At the r2SCAN level, rhombohedral ScEuS2 (R-3m) shows a particle elongation (Gibbs–Wulff construction) of 1.02, an ECS flatness of 1, a relative area of the most exposed facet family in the Wulff construction of 100 %, a mean specific surface energy of the Wulff polyhedron of 0.59 J/m², a nanoparticle formation energy (size 5 nm) of -2.147 eV/atom and a Wulff shape sphericity Ψ of 0.81.

At the r2SCAN level, orthorhombic rubidium metazirconate (Pnma) shows a particle elongation (Gibbs–Wulff construction) of 1.71, an ECS flatness of 1.01, a relative area of the most exposed facet family in the Wulff construction of 52 %, a mean specific surface energy of the Wulff polyhedron of 0.47 J/m², a nanoparticle formation energy (size 5 nm) of -2.587 eV/atom and a Wulff shape sphericity Ψ of 0.89.

At the r2SCAN level, SrSm2S2F4 (I4/mmm) shows a particle elongation (Gibbs–Wulff construction) of 1.05, an ECS flatness of 1, a relative area of the most exposed facet family in the Wulff construction of 30 %, a mean specific surface energy of the Wulff polyhedron of 0.70 J/m², a nanoparticle formation energy (size 5 nm) of -3.557 eV/atom and a Wulff shape sphericity Ψ of 0.95.

At the r2SCAN level, hexagonal Ta9Ni2S6 (P-62m) shows a particle elongation (Gibbs–Wulff construction) of 1.47, an ECS flatness of 1, a relative area of the most exposed facet family in the Wulff construction of 59 %, a mean specific surface energy of the Wulff polyhedron of 1.45 J/m², a nanoparticle formation energy (size 5 nm) of -0.635 eV/atom and a Wulff shape sphericity Ψ of 0.92.

At the r2SCAN level, Ta3N5 (Cmcm) shows a particle elongation (Gibbs–Wulff construction) of 1.07, an ECS flatness of 1.06, a relative area of the most exposed facet family in the Wulff construction of 43 %, a mean specific surface energy of the Wulff polyhedron of 1.31 J/m², a nanoparticle formation energy (size 5 nm) of -1.130 eV/atom and a Wulff shape sphericity Ψ of 0.87.

According to r2SCAN, EuSe2 (P4/nmm) has a particle elongation (Gibbs–Wulff construction) of 1.01, an ECS flatness of 1, a mean specific surface energy of the Wulff polyhedron of 0.41 J/m², a nanoparticle formation energy (size 5 nm) of -1.494 eV/atom and an area fraction of {001} facets in the Wulff shape of 21 %.

According to r2SCAN, NaCl-type neptunium monosulfide has a particle elongation (Gibbs–Wulff construction) of 1, an ECS flatness of 1 and a mean specific surface energy of the Wulff polyhedron of 0.65 J/m².

At the r2SCAN level, Hf6Hg4C5 (R-3m) shows a particle elongation (Gibbs–Wulff construction) of 1 and a nanoparticle formation energy (size 5 nm) of -0.596 eV/atom.

According to r2SCAN, rhombohedral PtZnLa2O6 (R-3) has a particle elongation (Gibbs–Wulff construction) of 1, an ECS flatness of 1.07, a relative area of the most exposed facet family in the Wulff construction of 34 %, a mean specific surface energy of the Wulff polyhedron of 1.35 J/m², a nanoparticle formation energy (size 5 nm) of -2.314 eV/atom and a Wulff shape sphericity Ψ of 0.95.

At the r2SCAN level, orthorhombic Tm2PbS4 (Pnma) shows a particle elongation (Gibbs–Wulff construction) of 1.28, an ECS flatness of 1.11, a relative area of the most exposed facet family in the Wulff construction of 36 %, a mean specific surface energy of the Wulff polyhedron of 0.53 J/m², a nanoparticle formation energy (size 5 nm) of -1.807 eV/atom and a Wulff shape sphericity Ψ of 0.87.

According to r2SCAN, orthorhombic AlCo2Tb2 (Immm) has a particle elongation (Gibbs–Wulff construction) of 1.01, an ECS flatness of 1.19, a relative area of the most exposed facet family in the Wulff construction of 41 %, a mean specific surface energy of the Wulff polyhedron of 1.33 J/m² and a Wulff shape sphericity Ψ of 0.95.

According to r2SCAN, LiIn(CN2)2 (Pbcn) has a particle elongation (Gibbs–Wulff construction) of 1.83, an ECS flatness of 1.02, a relative area of the most exposed facet family in the Wulff construction of 24 %, a mean specific surface energy of the Wulff polyhedron of 0.62 J/m², a nanoparticle formation energy (size 5 nm) of -0.230 eV/atom and a Wulff shape sphericity Ψ of 0.89.